First-principles data

## Y$_{2}$Rh$_{3}$Zn in R$\bar{3}$m
DFT-r2SCAN results
number of electrons in occupied 4d states per Y atom: 2.1
normalized first moment of the occupied Y 4d projected density of states about E$_{F}$: -2.41 eV
number of electrons in occupied 4d states per Rh atom: 8.5
normalized first moment of the occupied Rh 4d projected density of states about E$_{F}$: -2.29 eV
number of electrons in occupied 3d states per Zn atom: 9.9
normalized first moment of the occupied Zn 3d projected density of states about E$_{F}$: -7.09 eV

## Sr$_{2}$PaS$_{4}$ in Pbam
r²SCAN+rVV10 results
number of electrons in occupied 6d states per Pa atom: 2.3
number of electrons in occupied 5f states per Pa atom: 1.8
occupied Pa 5f band center relative to the valence band maximum: -1.26 eV
number of electrons in occupied 3p states per S atom: 4.9
occupied S 3p band center relative to the valence band maximum: -3.50 eV

## C$_{16}$H$_{10}$Br$_{2}$O$_{3}$ in P$\bar{1}$
r²SCAN+rVV10 results
number of electrons in occupied 2p states per C atom: 2.7
occupied C 2p band center relative to the valence band maximum: -4.78 eV
number of electrons in occupied 1s states per H atom: 0.7
occupied H 1s band center relative to the valence band maximum: -5.62 eV
number of electrons in occupied 2p states per O atom: 4.4
occupied O 2p band center relative to the valence band maximum: -3.94 eV

## Fr$_{2}$LiCmBr$_{6}$ in Fm$\bar{3}$m
r²SCAN+rVV10 results
occupation number n_6d per Cm atom: 1.8
occupation number n_5f per Cm atom: 7.1
mean energy of filled Cm 5f states referenced to the top of the valence band: -1.70 eV
number of electrons in occupied 4p states per Br atom: 5.5
occupied Br 4p band center relative to the valence band maximum: -1.26 eV